Formula  Space group  System  Functional  Remark  Result  experiment
cubic zinc sulphide  -  V(Zn) center, net spin 1 μB at charge +1 and 0 μB at charge 0  r2SCAN  the spin is unsure; one charge would lose its carrier to a band; this method missed its lab check  (+/0) level relative to the valence band maximum -0.05 eV; (+/0) level's depth below the conduction band minimum 2.76 eV  -
4H-silicon carbide  #186  (V(Si)–As(Si)) defect complex, on the hexagonal site of Si and the quasi-cubic site of Si, net spin 2 μB at charge +1 and 3 μB at charge 0, in a metastable form at charge +1  HSE06  the same atoms are lower as another defect; may be a broken-symmetry spin state; the spin is unsure  (+/0) level relative to the valence band maximum 0.75 eV; (+/0) level's depth below the conduction band minimum 2.39 eV  -
HfZrO4  Pc  interstitial O, net spin 1 μB at charge -1 and 0 μB at charge -2  HSE06  one charge is never the lowest (negative U)  (−/2−) level relative to the valence band maximum 1.75 eV; (−/2−) level's depth below the conduction band minimum 3.87 eV  -
paratellurite (tellurium dioxide)  -  Pd(Te) center  G0W0@r2SCAN + r2SCAN relaxation energies  less sure for a partly filled d or f shell; the host's gap may be too narrow; not converged with the cell's size; not checked against measurements  (+/0) level relative to the valence band maximum 0.77 eV; (0/−) level relative to the valence band maximum 1.14 eV; (−/2−) level relative to the valence band maximum 1.60 eV; (2−/3−) level relative to the valence band maximum 3.41 eV  -
Si2CN4  Aea2  Er on C's site  HSE06  the host's gap may be too narrow; the carriers may be the host's own; not checked against measurements; 4f levels left out  (0/−) level relative to the valence band maximum 2.54 eV; (0/−) level's depth below the conduction band minimum 3.24 eV  -
cubic yttria  #206  vanadium-for-Y substitution, on the Y site with 6 O neighbours at a mean 2.28 Å, net spin 1 μB at charge +3 and 0 μB at charge +2  HSE06  the host itself traps this carrier about as well  (3+/2+) level relative to the valence band maximum 0.29 eV; (3+/2+) level's depth below the conduction band minimum 5.37 eV  -
zinc-blende GaP  F-43m  Ni on Ga's site, net spin 3 μB at charge 0 and 2 μB at charge -1  HISS  this method missed its lab check  (0/−) level relative to the valence band maximum 0.25 eV; (0/−) level's depth below the conduction band minimum 2.29 eV  GaP (F-43m): defect level above the valence band = 0.51 eV (for Ni, acceptor, one of two levels), defect level below the conduction band = 0.82 eV (for Ni, acceptor, one of two levels)
wurtzite ZnO  P63mc  Tc on Zn's site, in its lowest form at each charge  HSE06  the spin is unsure; not checked against measurements  (2+/+) level relative to the valence band maximum 1.96 eV; pressure coefficient of the energy separation from the VBM up to the (+2/+1) level -3 meV/GPa; d(E_C − E_T)/dp, +2/+1 level 19 meV/GPa  -
ferroelectric lithium niobate  -  Na(Nb) center  DD-RSH-CAM  a charge may not be stable  (3+/2+) level relative to the valence band maximum 2.31 eV; (3+/2+) level's depth below the conduction band minimum 3.88 eV; (2+/+) level relative to the valence band maximum 2.41 eV; (2+/+) level's depth below the conduction band minimum 3.78 eV; (+/0) level relative to the valence band maximum 2.52 eV; (+/0) level's depth below the conduction band minimum 3.67 eV  -
β-silicon nitride  -  (Mg(Si)–Hf(Si)) defect complex, net spin 1 μB at charge -1 and 0 μB at charge -2  HSE06  -  (−/2−) level relative to the valence band maximum 1.54 eV; (−/2−) level's depth below the conduction band minimum 4.23 eV  -
indium antimonide  -  Agᵢ center  r2SCAN+rVV10 with HSE06 band edges + a hydrogenic model with r2SCAN's band mass  an unsure finite-size correction; a lower state may be missing; spin-orbit coupling matters here, and is left out; less sure for a partly filled d or f shell; this method missed its lab check  (+/0) level relative to the valence band maximum 0.36 eV; (+/0) level's depth below the conduction band minimum 0.00 eV  -
ordered AlSb₀.₅As₀.₅  #115  S(As) center, an ordered alloy  r2SCAN+rVV10 with HSE06 band edges + a hydrogenic model with r2SCAN's band mass  spin-orbit coupling matters here, and is left out; this method missed its lab check  (+/0) level relative to the valence band maximum 1.31 eV; (+/0) level's depth below the conduction band minimum 0.02 eV  -